a free-standing (110) film of 8 cation layers cut from polar orthorhombic (Pca21) HfO2, polar axis c, with 2 H2O taken up on each face per 36 Å² cell by PBEsol on r2SCAN+rVV10 geometries (remark: the same calculation in r2SCAN+rVV10 missed its lab check) => surface energy σ (mean of both faces, relative to the crystal and free H2O at 0 K) 0.08 J m-2, average adsorption energy E_ads per H2O molecule, referenced to the clean slab (negative if favourable) -1.829 eV
unsupported 6-cation-layer Hf0.5Zr0.5O2 (100) slab cleaved from the antipolar Pbca phase, indexed on a 10.0 × 5.2 × 5.1 Å cell, Hf and Zr in alternate planes, 1×2 cell, bare by HSE06 on r2SCAN+rVV10 geometries (remark: not checked against measurements) => surface energy σ (mean of both faces) 1.84 J m-2, excess energy over the monoclinic bulk crystal (space group P21/c) 563.9 meV per cation, total energy of the corresponding bulk phase relative to the bulk m-phase (P21/c) 55.4 meV per cation, vacuum-level difference ΔE_vac between the two sides (absolute value) 0.00 eV
isolated slab with 8 metal-atom layers built from bulk P42/nmc ZrO2 in the (112) orientation, indexed on a 3.6 × 3.6 × 5.2 Å cell, with 2 H2O taken up on each face per 37 Å² cell by r2SCAN+rVV10 (remark: this method missed its lab check; it may have no barrier to the lower form; only metastable) => surface energy σ (mean of both faces, relative to the crystal and free H2O at 0 K) 0.23 J m-2, average adsorption energy E_ads per H2O molecule, referenced to the clean slab (negative if favourable) -1.980 eV